Within r²SCAN, NbCoMo4 (Cmm2) is found to have a lattice constant a of 3.237 Å, a lattice constant b of 4.317 Å, a lattice constant c of 12.93 Å, a density of 9.845 g/cm³, a mean distance to the nearest neighbour of 2.588 Å and a shortest distance from Co to its first shell of neighbours of 2.473 Å.
Within HISS, CuAuAgIn (I-4m2, #119) is found to have a theoretical band gap of 0.00 eV.